Computed values

Ru (Fm-3m), in compression along [110], other stresses relaxed by r2SCAN (remark: past the first instability in r2SCAN) -> true compressive stress (at 16% compressive strain) 109.8 GPa
polar orthorhombic (Pca21) HfO2 with Y on 12.5% of the cation sites and compensating vacancies on 3.12% of the O sites, with the dopants filling adjacent cation planes in turn, normal to the polar phase's c axis, stress-free, Hf28Y4O62 cell, uniform polarization reversal with the polar and spacer layers swapping roles by LDA (remark: the same calculation in r2SCAN+rVV10 missed its lab check; a more distorted form of the stress-free polar phase is lower; real films switch at far lower fields) -> intrinsic coercive field from the path's steepest slope (forward) 8.8 MV/cm, intrinsic coercive field from the path's steepest slope (backward) 5.3 MV/cm
a-InGaZnO (In:Ga:Zn = 1:1:4), O atom (bonded to 1 Ga and 3 Zn; 3.43 Å from the defect) at an O vacancy with one H 4.2 Å away (charge -1; as H on metal; the missing O was bonded to 4 Zn; the metals nearest to the vacant site are Zn at 1.5 Å, Zn at 1.7 Å, In at 2.1 Å, Zn at 2.7 Å and Zn at 3.3 Å) by HSE06 on r2SCAN geometries (remark: such values missed their lab check; a learned potential made the glass; it may ionize in a larger cell; metals trap two of the electrons, and in HSE06 such forms are almost never as stable as charge +1) -> quadrupole coupling C_Q of ¹⁷O -2.35 MHz
a-InGaZnO4 (cooling rate 3 K/ps), O atom (bonded to 1 Ga and 2 Zn; to 1 Ga and 3 Zn without the defect; 2.46 Å from the defect) at an O vacancy (charge 0; the missing O was bonded to 2 In and 2 Zn; nearest metals In at 1.9 Å, In at 1.9 Å, Zn at 2.2 Å, Zn at 2.3 Å and Ga at 3.4 Å) by r2SCAN (remark: such values missed their lab check; a learned potential made the glass) -> quadrupole coupling C_Q of ¹⁷O 5.24 MHz, field-gradient asymmetry η 0.58
(101)-oriented α-cristobalite SiO2 with 4.9 single surface silanol groups per square nanometer, etch step (*O)SiF2(CH3) + HCl(g) → *OH + SiClF2(CH3)(g) (HCl breaking the last Si-O back bond), 1.63 nm² slab model by transition-state theory on HSE06-D3(BJ)//r2SCAN+rVV10 (remark: r2SCAN+rVV10 missed its lab check on barriers) -> log10 of the rate of crossing the barrier in s⁻¹ (from the gas at 1 Torr, per free site, 25 °C) -15.2, log10 of the rate of crossing the barrier in s⁻¹ (from the gas at 1 Torr, per free site, 250 °C) -7.9, log10 of the rate of crossing the barrier in s⁻¹ (from the gas at 1 Torr, per free site, 600 °C) -3.9, log10 of the rate constant of crossing the barrier in s⁻¹ (from the adsorbed state, 25 °C) -11.0, log10 of the rate constant of crossing the barrier in s⁻¹ (from the adsorbed state, 250 °C) -1.3, log10 of the rate constant of crossing the barrier in s⁻¹ (from the adsorbed state, 600 °C) 3.8
In-site-doped InGaZnO4 (R3m, Ti/(Ti + In) = 4 at.%, N_Ti = 4.9×10²⁰ cm⁻³), crystalline, separate Ga and Zn layers, periodic dopants (q = 0), undoped r2SCAN cell, w/o SOC by TASK on r2SCAN geometries (remark: not checked against measurements; dopant states pin the Fermi level, so the carrier count is an estimate) -> mean energy of the second-lowest Ti d level in the conduction band (above the valence band edge) 3.48 eV, bottom of the second-lowest Ti d level in the conduction band (above the valence band edge) 3.38 eV, top of the second-lowest Ti d level in the conduction band (above the valence band edge) 3.51 eV, filling of the second-lowest Ti d level in the conduction band 0.0 %, share on Ti of the second-lowest Ti d level in the conduction band 83 %
clean AlN(10-10) surface, ordered monolayer of the carboxylic acid C7H6O2 (R-COOH → RCOO* + H*, R = phenyl, H* on a surface anion), grafting density 4.32 molecules/nm², 2 per simulation cell by r2SCAN+rVV10 on rev-vdW-DF2 geometries (remark: not checked against measurements) -> reaction energy per molecule (from the uncoated surface and the gas, negative if favourable) -4.58 eV
β-Si3N4(10-10) with 4.5 NH2 and 4.5 NH per nm², Cl atom (bonded to Si; one of 2 alike) of intact adsorbed SiH2Cl2, coverage 0.76 per nm² by PBEsol ΔSCF on r2SCAN+rVV10 geometries (remark: not checked against measurements) -> core-level Cl 2p3/2 binding-energy shift (relative to Cl bonded to Si in gaseous SiH2Cl2) -4.24 eV
the intermediate in the aqueous cleavage of the Si-Cl bond of Si(SiH3)3-Cl (a cluster model of silicon after a halogen's etch) by OH⁻, 4 further explicit waters, etchant at 1 mol/L, associative path; at this point: adduct by B3LYP-D4/C-PCM -> Si-Cl distance (bond to the leaving group) 2.690 Å, Si-O distance (new bond) 1.831 Å, angle between the new bond and the bond to the leaving group 178 degrees
hydroxylated monoclinic ZrO2(-111), with 4.5 bridging OH per nm², reaction O-H* + Si2Cl6 → O-Si(SiCl3)Cl2* + HCl (first ligand exchange; SiCl3 = trichlorosilyl), 1.33 nm² cell by HSE06-D3(BJ)//r2SCAN+rVV10 (remark: not checked against measurements; includes a rearrangement of the surface) -> adsorption energy before reaction (negative if bound) -2.97 eV
Hf-O bond cleavage in the Hf(OH)3-OY(OH)2(H2O) cluster model of doped or mixed HfO2 by HF in aqueous solution, 3 additional explicit waters, etchant concentration 1 mol/L, via initial coordination of the entering group to the metal by ωB97M-V/SMD//B3LYP-D4 (remark: this method missed its lab check; a structure keeps a stray imaginary mode; the metal has fewer neighbors than in many solids, so may react far more easily than its film; the metal may hold too few waters; ωB97M-V's barriers on metals are below measured ones; forms with a further bridge, which can be much lower, were left out) -> gas-phase electronic part of the Gibbs energy barrier at 25 °C 43.3 kJ/mol, continuum solvation part of the Gibbs energy barrier at 25 °C 30.6 kJ/mol, zero-point part of the Gibbs energy barrier at 25 °C -14.6 kJ/mol, thermal enthalpy part of the Gibbs energy barrier at 25 °C 0.9 kJ/mol, entropic (-TΔS) part of the Gibbs energy barrier at 25 °C -3.1 kJ/mol
bare wurtzite ZnO(10-10), ordered monolayer of the phosphonic acid C2H7O3P (R-PO(OH)2 → RPO3H* + H*, R = ethyl, H* on a surface anion) by rev-vdW-DF2 (remark: this kind of calculation missed its lab check; at one density or more, a proton has passed between the heads, so the equation gives their average form; at one density or more, protons moved, so the layer isn't quite the equation's product) -> packing density with the lowest energy per molecule (out of 2.39, 2.98 and 3.98) 2.39 molecules/nm²